Calculated properties

Calculations on the (111) facet of TbB6 (terbium hexaboride) [Pm-3m] (t_film = 7.1 Å) with PBEsol yield a mean NN distance of 1.790 Å, a vertical distance between the film's topmost and bottommost nuclei of 5.450 Å and a minimum interatomic distance of 1.610 Å.

With r2SCAN, we obtain for the (110) surface of Zr3Pd2In [P4/mmm] (6.6 Å film) a mean NN distance of 2.834 Å, a vertical distance between the film's topmost and bottommost nuclei of 4.944 Å and a minimum interatomic distance of 2.661 Å.

With r2SCAN, we obtain for the (010) surface of Nb5Cr [Cmmm] (6.7 Å film) a mean NN distance of 2.664 Å, a vertical distance between the film's topmost and bottommost nuclei of 4.418 Å and a minimum interatomic distance of 2.588 Å.

With r2SCAN, we obtain for the (001) facet of V (vanadium) [Fd-3m] (t_film = 8.0 Å) a mean NN distance of 2.370 Å, a vertical distance between the film's topmost and bottommost nuclei of 6.754 Å and a minimum interatomic distance of 1.969 Å.